DFT results

## NH4Zn(HPO4)(H2PO4) (P21/c)
r²SCAN+rVV10 results
elastic constant (C11): 70.3 GPa
elastic constant (C12): 30.8 GPa
elastic constant (C13): 13.7 GPa
elastic constant (C22): 56.0 GPa
elastic constant (C23): 22.6 GPa
elastic constant (C33): 43.0 GPa

## calcium palladium gold arsenide Ca2Pd3AuAs4 (No. 115)
r²SCAN results
colour CIELAB (L*): 74
colour CIELAB (a*): 6
colour CIELAB (b*): 16
colour CIELAB (C*): 18

## YNi4Sn intermetallic (No. 65)
r²SCAN results
states at Fermi level with spin-orbit coupling: 0.79 per eV per atom

## Ti6Rh5Pd intermetallic (No. 71)
r²SCAN results
states at the Fermi level: 0.97 per eV per atom

## Ba2CeCo2O6 (C2/m)
r²SCAN+U shifted to the HSE06 gap results
refractive index at long wavelengths: 2.08
electronic permittivity: 4.33
refractive index at 589 nm: 2.18
birefringence at long wavelengths: 0.079
birefringence at 589 nm: 0.101
Abbe number: 12

## Sr2ZrGeS5 (No. 36)
r²SCAN results
formation energy: -1.68 eV/atom

## MgRhIrGa intermetallic (No. 216)
r²SCAN results
elastic constant (C11): 310 GPa
elastic constant (C12): 133 GPa
elastic constant (C44): 110 GPa

## cesium aluminum antimonide Cs3AlSb2 (No. 72)
r²SCAN+rVV10 results
quadrupole coupling size (Sb): 242 MHz
highest NQR line (Sb): 71.2 MHz